DFT results

Formula; System; Functional; Remark; q_stable at E_F = E_VBM of orthorhombic Hf0.5Zr0.5O2 [e]; Stable charge state with the Fermi level at the CBM of orthorhombic Hf0.5Zr0.5O2 [e]
missing oxygen atom near the interface of o-Hf0.5Zr0.5O2(100) on a-Al2O3; 0.8 Å into the orthorhombic Hf0.5Zr0.5O2 from interface 1, at a site bonded to 1 Al + 1 Hf + 1 Zr; TASK; "one site in one model; shallow levels aren't counted"; 2; 0.00